Computed values

(100)-oriented FMnO$_3$Sr$_2$ surface (P4/nmm, no. 129), 9.5 Å thin film; HSE12s (remark: not the ground state); largest spin moment on one atom: 3.534 μB
YTaO4 (I41md), (110) surface, 12.2 Å film; DFT-HSE06; electron affinity: 3.0 eV
(11-20)-oriented MgNi$_4$P$_2$ surface (R-3m, no. 166), 3.8 Å thin film; DFT-HSE06 (remark: doubtful: it includes the strain energy of another functional's geometry); surface energy: 1.4 J/m²
Au$_5$GeZn$_4$ (P4/mmm, no. 123), neutral antisite Au on the Zn sublattice ($\mathrm{Au_{Zn}}$) (next to 8 Au, 1 Ge and 5 Zn), simulation box of 40 atoms; DFT-r2SCAN; density of states within about 0.4 eV of the Fermi level: 0.233 states/eV per atom